First-principles data

| Crystal | Symmetry | Method | Theoretical minimum direct energy gap [eV] |
|---|---|---|---|
| C$_{12}$H$_{8}$Br$_{2}$N$_{4}$Ni | #43 | HSE06 | 3.39 |